Calculated properties

## Ga3AlP2As2 (Cm, No. 8), (010) face, 7.9 Å film
RPBE results
electron affinity: 3.88 eV

## Li4CdP2 (R-3m, No. 166), (11-20) face, 8.7 Å film
GGA-PBE results
electron affinity: 3.18 eV

## Bi2Te3 (R-3m, No. 166), freestanding sheet, 3 layers
r2SCAN+D4 results
electron affinity: 4.35 eV
expt.: Bi2Te3 (R-3m): electron affinity = 5.2 eV

## SnBiSbTe4 (R3m, No. 160), freestanding sheet, 2 layers
HSEsol results
remark: doubtful
electron affinity: 4.49 eV